* HfTi3N4 (hafnium titanium nitride) (Pm-3m): SOGGA density of states within about 0.2 eV of the Fermi level 0.414 states/eV per atom
* Nb2Ru6B (niobium ruthenium boride) (Fm-3m): hybrid DFT (HSE06) volume 13 Å³ per atom
* TaWMo2C4 (tantalum tungsten molybdenum carbide) (Pmm2): DFT (PBEsol) resistivity at 300 K 19 μΩ cm
* fluorite-type iron disilicide, biaxial ε∥ = +0.5%, (111) plane: DFT-LDA (remark: without LO-TO splitting) highest zone-center phonon frequency 329 cm⁻¹
* TaNbCo4B4 (Cmmm): WC theoretical band gap 0.0 eV
* GaAl2N3 (P-3m1), +2% uniaxial strain along [11-20]: MACE-MPA-0 (machine-learned potential) volume 9 Å³ per atom
* Mg4Al3GaAs4O4 (P1): MACE-MPA-0 (machine-learned potential) volume 17 Å³ per atom
* SiSn (Pmm2): r2SCAN+rVV10 theoretical smallest direct gap 0.609 eV
* CaAl2Te4 (P4/nbm), -0.5% biaxial strain in the (001) plane: r2SCAN+D4 mean electronic relative permittivity 7.018, long-wavelength refractive index (mean over directions) 2.649
* In2GaN3 (indium gallium nitride) (P-3m1), biaxial ε∥ = -1%, (0001) plane: DFT (PBEsol) theoretical smallest direct gap 0.701 eV
* SnZnS2 (tin zinc sulfide) (R-3m): DFT (r2SCAN) (remark: without LO-TO splitting) highest zone-center phonon frequency 261 cm⁻¹
* NaGaSe2S (Cm): DFT (PBEsol) (remark: doubtful: it relaxed to a cell whose proportions differ from the given one's by over 8%) volume 23 Å³ per atom